{"compound": "surface of polar Pca21 HfO₂ cut parallel to the (101) plane", "system": "polar axis c, with water at a chemical potential of -1.0 eV from a free molecule's energy at 0 K, lowest termination found, mean of both sides, with H⁺ taken off on the polarization's positive face and H⁺ added on its negative one", "method": "r2SCAN+rVV10", "remark": "this method missed its lab check", "surface energy [J/m²]": 1.24}